optB88-vdW//r2SCAN+rVV10 run on a-SiO2 with a surface OH coverage of 4.1 per nm², reaction [C4H9O3P]H* + Ru(EtCp)(dmpd) → [C4H9O3P]Ru(EtCp)* + Hdmpd (Ru(EtCp)(dmpd) = (2,4-dimethylpentadienyl)(ethylcyclopentadienyl)ruthenium) at a full inhibitor layer of butylphosphonic acid (bound by BuPO3H2 + OH* → PC4H10O3* + H2O; 3.4 per nm²), A = 1.45 nm² per cell (remark: not checked against measurements; one patch of a glass that a learned potential made; the slab has a lower form) finished: energy of the adsorbed products relative to the separated reactants = -0.75 eV
r2SCAN+rVV10 run on amorphous Si3N4 with 4.3 NH2 and 4.3 NH per 100 Å² of surface, reaction N-H* + HfI4 → N-HfI3* + HI, A = 1.16 nm² per cell (remark: not checked against measurements; its edge-sharing tetrahedra may be unusually reactive; one patch of a glass that a learned potential made; other bonds change too; the slab has a lower form) finished: energy of the separated products relative to the separated reactants = -1.03 eV
r2SCAN+rVV10//rev-vdW-DF2 run on H-transfer step from adsorbed MoHO2I to the Mo(110) surface, MoHO2I* → MoO2I* + H* (remark: this method puts whole depositions too far uphill; a bond is so stretched that an adsorbate may be little more than its pieces) finished: reaction energy with each species adsorbed separately = -0.24 eV
PBE0-D3(BJ) on r2SCAN+rVV10 geometries run on hydrogenated amorphous silicon carbon nitride (SiCN:H) with 39 at.% H (model composition Si36N22C28H54), reaction Si-N + HBr → Si-Br + H-N of one molecule with one Si-N bond, mean from a sample of 3 typical bonds (remark: the same calculation in r2SCAN+rVV10 missed its lab check on reaction energies; the glass is a bond-switching model; many such bonds gave no path) finished: reaction energy ΔE referenced to the isolated molecule and the bare glass, negative if favorable = -0.40 eV
HSE06-D3(BJ)//r2SCAN+rVV10 run on H-passivated Si(001)-(2×1), reaction SiHSiH3(g) + H* → SiH2(SiH3)* (insertion in a surface bond) at a surface Ge atom next to Ge, A = 2.36 nm² per surface cell (remark: not checked against measurements; a structure isn't fully relaxed) finished: reaction energy from separated reactants to product = -3.25 eV
optB88-vdW//rev-vdW-DF2 run on the reaction CH3Br* → CH3* + Br* on Al/Sc-terminated Al3Sc(111) (remark: not checked against measurements) finished: reaction energy with each species adsorbed separately = -1.69 eV
r2SCAN+rVV10//rev-vdW-DF2 run on CCCCC* → CCC* + C2* on Si-terminated NbSi2(10-12) (remark: not checked against measurements; the surface itself rearranges) finished: reaction energy with each species adsorbed separately = -0.41 eV
r2SCAN+rVV10 run on monoclinic ZrO2(-111), hydroxylated (4.5 bridging OH per nm²), reaction [C6H5N]H* + MoO2Cl2 → [C6H5N]MoO2Cl* + HCl at a full inhibitor layer of aniline (bound by aniline + OH* → C6H6N* + H2O; 2.3 per nm²), less one molecule per cell,, A = 1.33 nm² per cell (remark: not checked against measurements) finished: energy of the separated products relative to the separated reactants = -1.74 eV
RPBE//rev-vdW-DF2 run on SiBr2CH3* dissociation to CH3* + SiBr2* on Si-terminated MoSi2(112) (tetragonal phase) (remark: not checked against measurements) finished: reaction energy with each species adsorbed separately = -0.01 eV
optB88-vdW//rev-vdW-DF2 run on elementary step C2H4* → 2CH2* on the Ir(111) surface (remark: not checked against measurements) finished: reaction energy with each species adsorbed separately = 0.41 eV
optB88-vdW//r2SCAN+rVV10 run on 4H-SiC(0001) slab with every top-layer silicon atom terminated by one hydrogen atom, reaction Si-H* + MoO2Cl2 → Si-(MoO2Cl2·H)*, A = 0.98 nm² per cell (remark: not checked against measurements; on the hexagonally stacked one of this polytype's two terraces) finished: energy of the adsorbed products relative to the separated reactants = -0.74 eV
r2SCAN+rVV10//rev-vdW-DF2 run on bond-breaking step that turns adsorbed AlF3 into adsorbed AlF2 plus fluorine adatom on Al/Rh-terminated RhAl(110) (remark: this method puts whole depositions too far uphill) finished: reaction energy with each species adsorbed separately = 0.64 eV
RPBE//r2SCAN+rVV10 run on bare Ru(0001), reaction EtSH → SEt* + H* (by S-H scission; EtSH = ethanethiol), 1.01 nm² cell (remark: not checked against measurements) finished: energy of the adsorbed products relative to the separated reactants = -1.98 eV
r2SCAN+rVV10 run on fluorinated monoclinic HfO2(-111), with 18.3 F per nm², ligand transfer F* + TiCl4 → Cl* + TiFCl3, which hands Cl to a top Hf atom (originally bonded to 5 F and 3 O; already with 1 Cl in place of as many F), 1.31 nm² cell (remark: not checked against measurements; the ligand ends on another atom; the starting surface has a lower form; the surface is metastable, as it has a lower form) finished: net reaction energy including product desorption, relative to the separated reactants = 0.11 eV, desorption energy of the product molecule = 0.36 eV
rev-vdW-DF2 run on splitting of chemisorbed SiIN(CH3)2 into adsorbed SiN(CH3)2 and an iodine adatom on Si-terminated Mo3Si(110) (remark: not checked against measurements) finished: reaction energy with each species adsorbed separately = -0.04 eV
r2SCAN+rVV10//rev-vdW-DF2 run on decomposition CH2CHCC* → CHCHCC* + H* over Si-terminated PtSi(011), indexed with b < a < c (remark: not checked against measurements; the surface itself rearranges) finished: reaction energy with each species adsorbed separately = -0.39 eV
r2SCAN+rVV10//rev-vdW-DF2 run on Ta(CH3)2(NH2)Cl2* decomposition to Ta(CH3)(NH2)Cl2* and CH3* over the N-terminated (10-11) facet of epsilon-TaN (remark: this method puts whole depositions too far uphill) finished: reaction energy with each species adsorbed separately = -1.08 eV
rev-vdW-DF2 on r2SCAN+rVV10 geometries run on Si22C22O33H66 model of organosilicate glass (SiCOH) with a methyl-to-silicon ratio of 1, reaction Si-O + H2 → Si-H + H-O of one molecule with one Si-O bond, scission of one 1.64 Å bond chosen for its low-lying transition state, with 2 O and 2 C around the attacked silicon and 2 Si subtending 137° at the leaving oxygen (remark: the same calculation in r2SCAN+rVV10 missed its lab check on reaction energies; the glass is a bond-switching model) finished: reaction energy ΔE referenced to the isolated molecule and the bare glass, negative if favorable = 1.33 eV
RPBE//rev-vdW-DF2 run on surface reaction SiH3N(C(CH3)(NCH(CH3)2))(CH(CH3)2)(ads) → SiH2N(C(CH3)(NCH(CH3)2))(CH(CH3)2)(ads) + H(ads) on NiSi(111) with Ni/Si termination (remark: not checked against measurements) finished: reaction energy with each species adsorbed separately = -1.53 eV
rev-vdW-DF2 run on AlH_ads → Al_ads + H_ads on the (111) surface of rhodium (remark: this method puts whole depositions too far uphill) finished: reaction energy with each species adsorbed separately = -0.19 eV
rev-vdW-DF2//r2SCAN+rVV10 run on bare W(110), reaction HfCp(NMe2)3 → C11H22HfN3* + H* (by C-H scission; HfCp(NMe2)3 = (cyclopentadienyl)tris(dimethylamido)hafnium) at a full inhibitor layer of methanesulfonic acid (bound by MeSO3H → CH3SO3* + ½ H2; 6.1 per nm²), 1.48 nm² cell (remark: not checked against measurements; a product has no bond to the surface, and might desorb; includes a rearrangement of the surface; the inhibitors move aside, over an unknown barrier) finished: energy of the adsorbed products relative to the separated reactants = -0.13 eV
r2SCAN+rVV10//rev-vdW-DF2 run on splitting of chemisorbed SiF2I2 into adsorbed SiF2I and an iodine adatom on Si-terminated NiSi2(111) (remark: not checked against measurements) finished: reaction energy with each species adsorbed separately = -1.22 eV
optB88-vdW//rev-vdW-DF2 run on the reaction AlH(CH3)2* → Al(CH3)2* + H* on Al/Ni-terminated NiAl(110) precovered with 12.8 Al per nm², 0.94 nm² cell (remark: this method puts whole depositions too far uphill; an adsorbed state may be short-lived) finished: reaction energy with each species adsorbed separately = 0.27 eV
optB88-vdW//rev-vdW-DF2 run on CH2CH(a) → CH2C(a) + H(a) on the Al-terminated (001) face of θ-CuAl2 (remark: not checked against measurements) finished: reaction energy with each species adsorbed separately = 0.83 eV